Computed values

Q: What does r2SCAN ΔSCF on r2SCAN+rVV10 geometries give for an O atom (in C2F3O2; bonded to C; accepting an H bond from O) of the adsorbed product of the step OH* + CF3COOH → O2CCF3* + H2O on α-cristobalite SiO2(101) with 4.9 Q³ silanols/nm² (adsorbate coverage of 0.61 per nm²) (remark: not checked against measurements; the product may have lower forms)?
A: The core-level O 1s binding-energy shift (relative to O bonded to C in gaseous CF3COOH) is -0.84 eV, the initial-state part of the O 1s shift (relative to O bonded to C in gaseous CF3COOH) is 0.21 eV and the final-state (screening) part of the O 1s shift (relative to O bonded to C in gaseous CF3COOH) is -1.05 eV.

Q: What does rev-vdW-DF2 on r2SCAN+rVV10 geometries give for the reaction Hf-O + NH3 → Hf-NH2 + H-O of one molecule with one Hf-O bond in amorphous HfO2 (at one 2.25 Å bond picked as typical, with the attacked Hf bonded to 6 O, and the leaving O to 3 Hf at angles of 106° and 140° to the bond) (remark: barely checked against measurements; a learned potential made the glass; other bonds change too; probably about 0.2 eV too low, to judge by coupled cluster on molecules; the search is unsure in glasses with a metal; includes the molecule's move from another atom, where it may react more easily; the attacked bond doesn't fully break)?
A: The activation barrier (from the molecule's lowest state beside the bond) is 1.71 eV.

Task: estimate the transition-state theory on optB88-vdW//r2SCAN+rVV10 result for the reaction AcOH → OAc* + H* (by O-H scission; AcOH = acetic acid) on bare (0001) face of ruthenium (1.01 nm² supercell, gas pressure 10 Pa) (remark: r2SCAN+rVV10 missed its lab check on sticking probabilities; assumes that the H is carried off; with estimated vibrations).
Answer: log10 of the net rate per site in s⁻¹, ignoring competing reactions (150 °C) 4.5, log10 of the net rate per site in s⁻¹, ignoring competing reactions (250 °C) 4.5, log10 of the net rate per site in s⁻¹, ignoring competing reactions (350 °C) 4.4 and log10 of the net rate per site in s⁻¹, ignoring competing reactions (450 °C) 4.3

Q: What does DFT-r2SCAN give for the N_O defect in amorphous InGaZnO4 with a low mass density of 4.75 g cm⁻³ (O site, original bond lengths 1.84 Å (Ga), 2.04 Å (In), 2.11 Å (In)) (remark: a learned potential made the glass; not checked against measurements, and a related check on crystals missed; a single hole may be bound too weakly; one site in one model; the holes would rather be in the valence band)?
A: The effective correlation energy U is 1.22 eV.

Q: What does DFT-r2SCAN give for polar orthorhombic (Pca21) HfO2 with La on 12.5% of the cation sites and compensating vacancies on 3.12% of the O sites ((001) film at -2% biaxial strain, one quasi-random Hf28La4O62 cell, single domain, axis 1 the long one and 3 along the polarization as counted from fluorite) (remark: not checked against measurements; the polar phase is strongly distorted)?
A: The piezoelectric constant e33 is 0.08 C/m², the piezoelectric constant e31 is 0.01 C/m², the piezoelectric constant e32 is -0.95 C/m², the piezoelectric constant e15 is 0.31 C/m² and the piezoelectric constant e24 is 0.79 C/m².

Task: estimate the r2SCAN-D4//ωB97X-D3(BJ) result for Cl atom loss from gaseous AuCl(C2H4) to form Au(C2H4) (remark: not checked against measurements).
Answer: bond dissociation energy at 0 K 4.58 eV

Task: estimate the harmonic transition-state theory on RPBE//rev-vdW-DF2 result for the reaction chain-C6* → CCCC* + C2* on Al/Sc-terminated Al3Sc(111) (chain-C6: a chain of bare carbon atoms).
Answer: log10 of the forward rate constant in s⁻¹ (200 °C) -2.9, log10 of the forward rate constant in s⁻¹ (300 °C) -0.1 and log10 of the forward rate constant in s⁻¹ (400 °C) 1.8

Q: What does RPBE//r2SCAN+rVV10 give for the reaction H* + H* → H2(g) (recombinative desorption) at two neighbouring atoms of a step's edge (Si-H and Si-H) on hydrogen-passivated silicon (001) 2×1 surface having SB steps without rebonded edge atoms (periodic surface cell, 4.73 nm²) (remark: r2SCAN+rVV10 missed its lab check on barriers; a spin crossing wasn't calculated)?
A: The activation barrier is 2.28 eV and the overall barrier (largest rise from any state to a later one, desorption included) is 2.28 eV.

Q: What does transition-state theory on HSE06-D3(BJ)//r2SCAN+rVV10 with a ωB97M-V cluster correction give for the etch step (*N)2(*NH)SiF + HCl(g) → (*N)2SiClF···*NH2 (HCl adding across the Si-N back bond (to *NH)) on (0001) face of beta-Si3N4 bearing 6.0 fluorine atoms and 6.0 NH groups per square nanometer (supercell cross-section 1.50 nm²) (remark: r2SCAN+rVV10 missed its lab check on barriers)?
A: The log10 of the rate of crossing the barrier in s⁻¹ (from the gas at 1 Torr, per free site, 25 °C) is -18.7, the log10 of the rate of crossing the barrier in s⁻¹ (from the gas at 1 Torr, per free site, 250 °C) is -9.8, the log10 of the rate of crossing the barrier in s⁻¹ (from the gas at 1 Torr, per free site, 600 °C) is -5.0, the log10 of the rate constant of crossing the barrier in s⁻¹ (from the adsorbed state, 25 °C) is -13.5 and the log10 of the rate constant of crossing the barrier in s⁻¹ (from the adsorbed state, 250 °C) is -3.0.

Q: What does optB88-vdW//r2SCAN+rVV10 give for the reaction [C4H4N]* + Ru(EtCp)2 → EtCp* + [C4H4N]Ru(EtCp)* (Ru(EtCp)2 = bis(ethylcyclopentadienyl)ruthenium) at a full inhibitor layer of pyrrole (bound by pyrrole → C4H4N* + ½ H2; 3.9 per nm²) on clean TiN(100) (simulation cell cross-section 1.78 nm²) (remark: not checked against measurements)?
A: The reaction energy (from the separated reactants to the adsorbed products) is 1.29 eV.

Q: What does HSE06 on r2SCAN geometries give for an In atom (bonded to 6 O; 2.91 Å from the defect) at interstitial H (charge +1; as a hydroxyl; nearest metals In at 2.7 Å, Ga at 2.9 Å, In at 2.9 Å, Ga at 3.2 Å and Ga at 3.3 Å) in amorphous InGaZnO_x (In/Ga/Zn molar ratio 1/2/1) (remark: such values missed their lab check, which had only other elements; a learned potential made the glass; includes a lasting rearrangement of the glass)?
A: The quadrupole coupling C_Q of ¹¹⁵In is -157 MHz.

Q: What does harmonic transition-state theory on RPBE//rev-vdW-DF2 give for the Langmuir–Hinshelwood step MoF6* + BH2* → MoF5* + BH2F* on Mo(110) (remark: an adsorbed state has a lower form, perhaps behind a barrier; the path may rise further; a lower minimum lies just before the saddle; only an estimate, as no saddle converged; further bonds break past the saddle)?
A: The log10 of the forward rate constant in s⁻¹ (200 °C, per site at unit coverages) is 13.0, the log10 of the forward rate constant in s⁻¹ (300 °C, per site at unit coverages) is 13.1 and the log10 of the forward rate constant in s⁻¹ (400 °C, per site at unit coverages) is 13.0.

Q: What does DFT-r2SCAN give for an O atom (bonded to 4 Ga; to 3 Ga without the defect; 3.39 Å from the defect) at an O vacancy holding one H (charge +1; as H on metal; the missing O was bonded to 3 Ga; nearest metals Ga at 2.0 Å, Ga at 2.2 Å, Ga at 2.7 Å, Ga at 3.0 Å and Ga at 3.3 Å) in amorphous ternary oxide containing indium and gallium in a mole ratio of 1 to 5 (remark: not checked against measurements; a learned potential made the glass; includes a lasting rearrangement of the glass; without the cell's charged background, about 0.2 eV higher per unit of positive charge; with the core hole its sign may differ)?
A: The initial-state O 1s binding-energy shift (relative to its element's mean in the defect-free film) is 0.01 eV and the initial-state O 1s binding-energy shift (relative to the same atom without the defect) is 0.30 eV.